Task: estimate the SCAN result for Sn-site Bi in Mg<sub>2</sub>SnSiN<sub>4</sub> [C2] (1 in 4) (remark: doubtful: it includes the strain energy of another functional's geometry).
Answer: ΔE<sub>sub</sub> 3.0 eV

Q: What does r²SCAN give for S-site P (site 5 of 5) in Zn<sub>6</sub>S<sub>5</sub>Se [P3m1] (1 in 20)?
A: The ΔE<sub>sub</sub> is 2.6 eV.

Task: estimate the PBEsol result for C substituting for N in WN [P63mc] (1 in 18).
Answer: ΔE<sub>sub</sub> 1.7 eV

Task: estimate the PBEsol result for Te-site I in pyrite-type rhodium ditelluride (1 in 16).
Answer: ΔE<sub>sub</sub> 0.4 eV

Task: estimate the PET-OMat-S (machine-learned potential) result for Ta-site In in TaNbSSe<sub>3</sub> [P3m1] (1 in 4) (remark: doubtful: it includes the strain energy of another functional's geometry).
Answer: ΔE<sub>sub</sub> 2.8 eV

Q: What does MACE-MPA-0 (machine-learned potential) give for Se-site Cl in Pd<sub>2</sub>Te<sub>2</sub>SeS [Pm] (1 in 4)?
A: The ΔE<sub>sub</sub> is -0.3 eV.

Q: What does r²SCAN give for Si-site Ga in alpha-ThSi2-type lanthanum disilicide [I4<sub>1</sub>/amd] (1 in 20)?
A: The ΔE<sub>sub</sub> is -0.3 eV.

Q: What does PBE give for Pb-site Na (site 2 of 2) in Pb<sub>3</sub>Se<sub>2</sub>Te [C2/m] (1 in 15) (remark: doubtful)?
A: The ΔE<sub>sub</sub> is -0.5 eV.